Simulation summary

GGA-PBEsol predicts that AuTaBr6 (space group R-3) (at 8 GPa) has a volume of 23 A^3/atom.
r²SCAN predicts that Pb5MgSe6 (space group C2/m, #12) has a volume of 28 A^3/atom.
SevenNet-l3i5 (machine-learned potential) gives TiW2Mn (space group P4/nmm) (-1.2% biaxial strain in the (001) plane) a volume of 15 A^3/atom.
GGA-PBEsol gives Co3Ni5 (space group P4/mmm, #123) a volume of 10 A^3/atom.